GaAl3O6 in R-3 by Meep, on r2SCAN with the gap of HSE06 -> polarization extinction ratio (PER) of the wire grid at 193 nm -0.1 dB, transmission of the wire grid at 193 nm 96 %
ordered Mg0.2Zn0.8O in Cmc21, no. 36 by r2SCANh -> total (electronic + ionic) dielectric constant 7.7